Crystal & Case & Theory & Remark & Mean bond distance of the stretching bonds [Å] \\
\hline
hydroxylated ($\bar{1}$11)-oriented monoclinic HfO$_{2}$ surface with 2.3 × 10¹⁴ terminal and 2.3 × 10¹⁴ bridging OH per cm² & band of the Hf-O stretch of OH bonded to Hf (one mode per cell) at the reacting site after the step (O)2HfCl2* + H2O → (O)2HfCl(OH)* + HCl (earlier: HfCl4 binds at O-H and loses Cl as HCl, then the grafted group loses Cl as HCl to another O-H), 1.3 nm² cell & DFT (PBEsol) & the product may have lower forms & 2.044 \\